| compound | space group | method | result |
|---|---|---|---|
| Ag | Fm-3m | r2SCAN meta-GGA | Ag-4d N(EF) per eV per Ag atom 0.037 |
| Au1 Eu1 P1 | P6_3/mmc, #194 | r2SCAN meta-GGA | Eu-5d N(EF) per eV per Eu atom 0.19; Eu-4f N(EF) per eV per Eu atom 0.34; Au-5d N(EF) per eV per Au atom 0.027; P-3p N(EF) per eV per P atom 0.070 |
| Au1 Cu1 Hf1 | P4/mmm, #123 | r2SCAN meta-GGA | Hf-5d N(EF) per eV per Hf atom 0.64; Cu-3d N(EF) per eV per Cu atom 0.071; Au-5d N(EF) per eV per Au atom 0.057 |
| Ru2GaAl | Fm-3m | r2SCAN meta-GGA | Ru-4d N(EF) per eV per Ru atom 1.43; Ga-4s N(EF) per eV per Ga atom 0.010; Ga-4p N(EF) per eV per Ga atom 0.15; Al-3p N(EF) per eV per Al atom 0.14 |
| Au1 Ir4 La2 Sb3 | P-4m2, #115 | r2SCAN meta-GGA | La-5d N(EF) per eV per La atom 0.32; La-4f N(EF) per eV per La atom 0.063; Ir-5d N(EF) per eV per Ir atom 0.35; Au-5d N(EF) per eV per Au atom 0.096; Sb-5s N(EF) per eV per Sb atom 0.013; Sb-5p N(EF) per eV per Sb atom 0.17 |
| Li1 Tl1 | Cmce, #64 | r2SCAN meta-GGA | Tl-6s N(EF) per eV per Tl atom 0.075; Tl-6p N(EF) per eV per Tl atom 0.52 |
| Al1 Li2 Pd1 | F-43m, #216 | r2SCAN meta-GGA | Pd-4d N(EF) per eV per Pd atom 0.22; Al-3p N(EF) per eV per Al atom 0.83 |
| Pd2 Zn1 | Pnma, #62 | r2SCAN meta-GGA | Pd-4d N(EF) per eV per Pd atom 0.17; Zn-3d N(EF) per eV per Zn atom 0.006 |
| Ga3 Ni1 Zr3 | C2/m, #12 | r2SCAN meta-GGA | Zr-4d N(EF) per eV per Zr atom 0.99; Ni-3d N(EF) per eV per Ni atom 0.63; Ga-4s N(EF) per eV per Ga atom 0.012; Ga-4p N(EF) per eV per Ga atom 0.20 |
| PbPdNpSe3 | P21/m | r2SCAN+rVV10 | Pb-6s N(EF) per eV per Pb atom 0.002; Pb-6p N(EF) per eV per Pb atom 0.009; Pd-4d N(EF) per eV per Pd atom 0.10; Np-6d N(EF) per eV per Np atom 0.024; Np-5f N(EF) per eV per Np atom 0.30; Se-4p N(EF) per eV per Se atom 0.038 |
| Sc4Mg5Zr4 | I4/m | r2SCAN meta-GGA | Sc-3d N(EF) per eV per Sc atom 1.10; Zr-4d N(EF) per eV per Zr atom 0.99 |
| Sb2 Sc3 Te1 | P6_3/mmc, #194 | r2SCAN+rVV10 | Sc-3d N(EF) per eV per Sc atom 0.65; Sb-5s N(EF) per eV per Sb atom 0.001; Sb-5p N(EF) per eV per Sb atom 0.045; Te-5s N(EF) per eV per Te atom 0.003; Te-5p N(EF) per eV per Te atom 0.037 |